Simulation summary

Within r2SCAN+U, lanthanum chromium borate [R32] is found to have a one-dimensional rms displacement of La atoms at 0 K of 0.035 Å, a one-dimensional rms displacement of Cr atoms at 0 K of 0.036 Å, a one-dimensional rms displacement of B atoms at 0 K of 0.050 Å and a one-dimensional rms displacement of O atoms at 0 K of 0.055 Å.